DFT results

When silicon and cerium co-doped HfO2, monoclinic P21/c polymorph, 3.12% and 3.12% of cation sites respectively (fully relaxed, single Hf30SiCeO64 SQS) is calculated with DFT-PBEsol (remark: not checked against measurements), the average high-frequency dielectric constant ε_∞ is 4.99.

We ran hybrid DFT (HSE06) on tetragonal (P42/nmc) Hf0.5Zr0.5O2 co-doped with 6.25 at.% Ba and 12.5 at.% Nb (cation basis) (fully relaxed, single Hf13Zr13Nb4Ba2O64 SQS) (remark: not checked against measurements; the tetragonal cell is distorted, and is tetragonal only on average; the cell is held, and may deform if free) and found that its average high-frequency dielectric constant ε_∞ is 4.45.

When tetragonal (P42/nmc) Hf0.5Zr0.5O2 co-doped with 6.25 at.% Zn and 6.25 at.% W (cation basis) (fully relaxed, single Hf14Zr14Zn2W2O64 SQS) is calculated with DFT (LDA) (remark: not checked against measurements; the tetragonal cell is distorted, and is tetragonal only on average; the cell is held, and may deform if free), the average high-frequency dielectric constant ε_∞ is 5.47.

When aluminum- and hydrogen-doped tetragonal Hf0.5Zr0.5O2 (space group P42/nmc) with Al on 3.12% of the cation sites and H on 1.56% of the anion sites (fully relaxed, single Zr16Hf15AlO63H SQS) is calculated with hybrid DFT (HSE06) (remark: not checked against measurements; the tetragonal cell is distorted, and is tetragonal only on average; the cell is held, and may deform if free), the average high-frequency dielectric constant ε_∞ is 4.52.

We ran r2SCAN+rVV10 on Ba/W co-substituted Pca2₁ Hf0.5Zr0.5O2 (Ba on 6.25% of cation sites, W on 6.25% of cation sites) (fully relaxed, single Hf14Zr14Ba2W2O64 SQS) (remark: not checked against measurements) and found that its average high-frequency dielectric constant ε_∞ is 4.96.

We ran r2SCAN+rVV10 on polar orthorhombic (Pca21) ZrO2 with Ba on 3.12% of the cation sites and Mo on 3.12% of the cation sites (stress-free, one quasi-random Zr30BaMoO64 cell) (remark: not checked against measurements) and found that its average high-frequency dielectric constant ε_∞ is 5.16.

When tetragonal (P42/nmc) Hf0.5Zr0.5O2 co-doped with 12.5 at.% Al and 6.25 at.% Mo (cation basis) (fully relaxed, single Hf13Zr13Al4Mo2O64 SQS) is calculated with r2SCAN+rVV10 (remark: not checked against measurements; the tetragonal cell is distorted, and is tetragonal only on average), the average high-frequency dielectric constant ε_∞ is 4.87.

When polar orthorhombic (Pca21) Hf0.5Zr0.5O2 with Al on 6.25% of the cation sites and H on 3.12% of the anion sites (stress-free, one quasi-random Hf15Zr15Al2O62H2 cell) is calculated with DFT-PBEsol (remark: not checked against measurements), the average high-frequency dielectric constant ε_∞ is 5.26.

We ran r2SCAN+rVV10 on La/P co-substituted Pca2₁ HfO2 (La on 6.25% of cation sites, P on 6.25% of cation sites) (fully relaxed, single Hf28La2P2O64 SQS) (remark: not checked against measurements; the polar phase is strongly distorted) and found that its average high-frequency dielectric constant ε_∞ is 4.55.

We ran DFT (r2SCAN) on tetragonal (P42/nmc) ZrO2 co-doped with 6.25 at.% Sr and 12.5 at.% Nb (cation basis) (fully relaxed, single Zr26Nb4Sr2O64 SQS) (remark: not checked against measurements; the tetragonal cell is distorted, and is tetragonal only on average) and found that its average high-frequency dielectric constant ε_∞ is 5.02.

When tetragonal (P42/nmc) HfO2 with Mg on 3.12% of the cation sites and Nb on 6.25% of the cation sites (stress-free, one quasi-random Hf29Nb2MgO64 cell) is calculated with DFT (r2SCAN) (remark: not checked against measurements; the tetragonal cell is distorted, and is tetragonal only on average; the cell is held, and may deform if free), the average high-frequency dielectric constant ε_∞ is 4.72.

When polar orthorhombic (Pca21) Hf0.5Zr0.5O2 with Gd on 12.5% of the cation sites, Si on 6.25% of the cation sites and compensating vacancies on 3.12% of the O sites (stress-free, one quasi-random Hf13Zr13Gd4Si2O62 cell) is calculated with DFT-PBEsol (remark: not checked against measurements; a more distorted form of the stress-free polar phase is lower), the average high-frequency dielectric constant ε_∞ is 5.06.

When polar orthorhombic (Pca21) HfO2 with Al on 6.25% of the cation sites and W on 3.12% of the cation sites (stress-free, one quasi-random Hf29Al2WO64 cell) is calculated with DFT (LDA) (remark: not checked against measurements), the average high-frequency dielectric constant ε_∞ is 5.18.

We ran r2SCAN+rVV10 on tetragonal (P42/nmc) Hf0.25Zr0.75O2 with Sr on 6.25% of the cation sites and compensating vacancies on 3.12% of the O sites (stress-free, one quasi-random Zr23Hf7Sr2O62 cell) (remark: not checked against measurements; the tetragonal cell is distorted, and is tetragonal only on average; nearer to cubic than to tetragonal) and found that its average high-frequency dielectric constant ε_∞ is 4.90.

We ran r2SCAN+rVV10 on monoclinic (P21/c) Hf0.5Zr0.5O2 with Al on 3.12% and Gd on 3.12% of cation sites and compensating vacancies on 1.56% of O sites (fully relaxed, single Hf15Zr15AlGdO63 SQS) (remark: not checked against measurements) and found that its average high-frequency dielectric constant ε_∞ is 4.67.

When monoclinic (P21/c) ZrO2 with Eu on 6.25% of the cation sites and compensating vacancies on 1.56% of the O sites (stress-free, one quasi-random Zr30Eu2O63 cell) is calculated with DFT-PBEsol (remark: not checked against measurements), the average high-frequency dielectric constant ε_∞ is 5.21.

We ran DFT-PBEsol on tetragonal (P42/nmc) HfO2 co-doped with 3.12 at.% Mg and 6.25 at.% Ta (cation basis) (fully relaxed, single Hf29Ta2MgO64 SQS) (remark: not checked against measurements; the tetragonal cell is distorted, and is tetragonal only on average; the cell is held, and may deform if free) and found that its average high-frequency dielectric constant ε_∞ is 5.17.

When tetragonal (P42/nmc) HfO2 co-doped with 6.25 at.% Mg and 6.25 at.% Mo (cation basis) (fully relaxed, single Hf28Mg2Mo2O64 SQS) is calculated with DFT-PBEsol (remark: not checked against measurements; the tetragonal cell is distorted, and is tetragonal only on average), the average high-frequency dielectric constant ε_∞ is 5.28.

We ran hybrid DFT (HSE06) on tetragonal (P42/nmc) ZrO2 co-doped with 6.25 at.% Ca and 6.25 at.% Mo (cation basis) (fully relaxed, single Zr28Ca2Mo2O64 SQS) (remark: not checked against measurements; the tetragonal cell is distorted, and is tetragonal only on average) and found that its average high-frequency dielectric constant ε_∞ is 4.70.

We ran r2SCAN+rVV10 on ZrO2:Y,H (P21/c monoclinic) with 3.12% cation-site Y and 1.56% anion-site H (fully relaxed, single Zr31YO63H SQS) (remark: not checked against measurements) and found that its average high-frequency dielectric constant ε_∞ is 4.86.

When t-HfO2:La (P42/nmc) with 12.5% La on the cation sublattice and 3.12% charge-compensating V_O on the O sublattice (coherent with the (001) plane of the polar phase at +2% biaxial strain, in its own most stable orientation, one SQS supercell (Hf28La4O62)) is calculated with DFT-PBEsol (remark: not checked against measurements; the tetragonal cell is distorted, and is tetragonal only on average), the average high-frequency dielectric constant ε_∞ is 5.01.

We ran hybrid DFT (HSE06) on polar orthorhombic (Pca21) HfO2 with N on 1.56% of the anion sites and H on 1.56% of the anion sites (Hf32O62NH periodic cell, no epitaxial constraint, relaxed lattice) (remark: not checked against measurements) and found that its average high-frequency dielectric constant ε_∞ is 4.48.

We ran hybrid DFT (HSE06) on Ba/W co-substituted Pca2₁ Hf0.5Zr0.5O2 (Ba on 3.12% of cation sites, W on 3.12% of cation sites) (fully relaxed, single Hf15Zr15BaWO64 SQS) (remark: not checked against measurements) and found that its average high-frequency dielectric constant ε_∞ is 4.57.

We ran r2SCAN+rVV10 on tetragonal (P42/nmc) HfO2 co-doped with 3.12 at.% Ba and 6.25 at.% Ta (cation basis) (fully relaxed, single Hf29Ta2BaO64 SQS) (remark: not checked against measurements; the tetragonal cell is distorted, and is tetragonal only on average) and found that its average high-frequency dielectric constant ε_∞ is 4.82.

When La/V co-substituted Pca2₁ ZrO2 (La on 9.38% of cation sites, V on 9.38% of cation sites) (fully relaxed, single Zr26La3V3O64 SQS) is calculated with DFT (LDA) (remark: not checked against measurements), the average high-frequency dielectric constant ε_∞ is 5.74.

We ran DFT-PBEsol on polar orthorhombic (Pca21) HfO2 with Y on 3.12% of the cation sites and H on 1.56% of the anion sites (stress-free, one quasi-random Hf31YO63H cell) (remark: not checked against measurements) and found that its average high-frequency dielectric constant ε_∞ is 5.12.

We ran DFT (LDA) on monoclinic (P21/c) HfO2 with Al on 3.12% and Y on 3.12% of cation sites and compensating vacancies on 1.56% of O sites (fully relaxed, single Hf30AlYO63 SQS) (remark: not checked against measurements) and found that its average high-frequency dielectric constant ε_∞ is 4.90.

We ran r2SCAN+rVV10 on lanthanum- and hydrogen-doped tetragonal HfO2 (space group P42/nmc) with La on 6.25% of the cation sites and H on 3.12% of the anion sites (fully relaxed, single Hf30La2O62H2 SQS) (remark: not checked against measurements; the tetragonal cell is distorted, and is tetragonal only on average) and found that its average high-frequency dielectric constant ε_∞ is 4.77.

We ran DFT (r2SCAN) on Gd,Ge-codoped t-Hf0.5Zr0.5O2 (P42/nmc) with 6.25% Gd and 3.12% Ge on the cation sublattice and 1.56% of O sites vacant for charge compensation (fully relaxed, single Zr15Hf14Gd2GeO63 SQS) (remark: not checked against measurements) and found that its average high-frequency dielectric constant ε_∞ is 4.83.

We ran DFT (LDA) on HfO2:Se in the polar Pca21 orthorhombic phase, 3.12% anion-site substitution (Hf32O62Se2 periodic cell, no epitaxial constraint, relaxed lattice) (remark: not checked against measurements) and found that its average high-frequency dielectric constant ε_∞ is 5.50.

We ran hybrid DFT (HSE06) on scandium and vanadium co-doped HfO2, monoclinic P21/c polymorph, 3.12% and 3.12% of cation sites respectively (fully relaxed, single Hf30ScVO64 SQS) (remark: not checked against measurements) and found that its average high-frequency dielectric constant ε_∞ is 4.34.

We ran hybrid DFT (HSE06) on polar orthorhombic (Pca21) HfO2 with Sr on 3.12% of the cation sites and Nb on 6.25% of the cation sites (stress-free, one quasi-random Hf29Nb2SrO64 cell) (remark: not checked against measurements) and found that its average high-frequency dielectric constant ε_∞ is 4.49.